Simulation summary

LaAgZn2 (R3m)
functional: r²SCAN
resistivity at 300 K: 69 μΩ cm

Ta6Cu3Ag (Amm2)
functional: r²SCAN
lowest optical phonon at the zone centre (negative if imaginary): 63.75 cm⁻¹

Cd2HgZnSe4 (Amm2)
functional: PET-OMAD-S (machine-learned potential)
remark: without LO-TO splitting
highest zone-center phonon: 194 cm-1

Cd2 In3 O8 Sc1 (R-3m)
functional: PBEsol
electron effective mass: 0.22 m_e

Cu1 Ni1 O2 (C2/m)
functional: HSE06
remark: doubtful
largest spin moment on one atom: 1.662 μB

Au4 Eu1 La1 Pd6 (Immm)
functional: HISS
density of states within about 0.4 eV of the Fermi level: 0.239 states/eV per atom
spin polarisation near the Fermi level: 4.65 %
largest spin moment on one atom: 6.969 μB

As2 Be1 Mg1 P2 Sn2 (P1), +3% biaxial strain in the (001) plane, other dimensions held
functional: r²SCAN
remark: without LO-TO splitting
highest zone-center phonon: 463 cm-1

Ta1 Ti3 Zn2 (P-3m1), on the lattice of Ti3TaSn2
functional: HSE06
density of states within about 0.2 eV of the Fermi level: 1.005 states/eV per atom

N3 W1 Y1 (R3c)
functional: r²SCAN
formation energy: -1.2 eV/atom

Br3 I3 K2 Li1 Sc1 (Cm)
functional: PET-OMat-S (machine-learned potential)
highest zone-centre vibration of the computed cell: 239.6 cm⁻¹
energy of mixing from K2LiScBr6 and K2LiScI6 in the I4/m structure: 2.173 meV/atom

Cs6 O1 Te2 (Fm-3m)
functional: MACE-MPA-0 (machine-learned potential)
longitudinal speed of sound in a polycrystal: 2.008 km/s
transverse speed of sound in a polycrystal: 0.934 km/s
elastic Debye temperature: 88.41 K

Hg3 Mg1 S2 Te2 (R3m), +2% biaxial strain in the (0001) plane
functional: B3PW91
calculated band gap: 0.3 eV

Cd2 Mg1 S1 Te3 Zn1 (Pm)
functional: r²SCAN
formation energy: -0.7 eV/atom

LaAuSe2 (C2/m), -2% biaxial strain in the (001) plane
functional: optB86b-vdW
volume: 29 Å³/atom

SnBrI (C2/m), on the lattice of PbBrI
functional: r²SCAN+rVV10
mean distance to the nearest neighbour: 3.033 Å
mean distance from the Sn site to its 6 nearest neighbours: 3.107 Å

Pb5 Se4 Te1 (I4/mmm)
functional: r²SCAN
formation energy: -0.6 eV/atom